DFT results

Pb6STe5 in P-3m1 was studied in GGA-PBEsol, where its minimum optical phonon frequency ω_min at the Γ point (imaginary modes negative) equals 26.30 cm^-1.
CdZn5O6 in P3m1 was studied in PET-OMat-S+D3(BJ) (machine-learned potential), where its isotropic average of the lattice thermal conductivity tensor at 300 K equals 13.74 W/(m K), its lattice thermal conductivity perpendicular to the c axis at 300 K equals 16.78 W/(m K), its κL,c(300 K) equals 7.652 W/(m K) and its directionally averaged lattice thermal conductivity at 300 K without isotope scattering equals 14.79 W/(m K).
Within DFT-LDA, Pb6SSe5 in C2/m (remark: doubtful: the gap is so narrow that the bands may be inverted) is found to have a directional harmonic mean hole mass ⟨1/mh*⟩⁻¹ of 0.088 mₑ.
In3Al2As5 in R3m was studied in GFN1-xTB (tight binding) (remark: without LO-TO splitting), where its highest-frequency Γ mode without LO–TO splitting equals 328 cm^-1.
Within HSE06 hybrid DFT, BeZn3S4 in R3m is found to have a calculated energy band gap of 3.86 eV.
Rb2NaZnF6 in Fm-3m was studied in r2SCAN meta-GGA, where its formation energy equals -2.64 eV atom⁻¹.
ZrPtZn2 in F-43m was studied in PET-OMAD-S (machine-learned potential) (remark: without LO-TO splitting), where its highest-frequency Γ mode without LO–TO splitting equals 207 cm^-1.
TiNbRu2 in P4/mmm was studied in AM05, where its formation energy equals -0.45 eV atom⁻¹.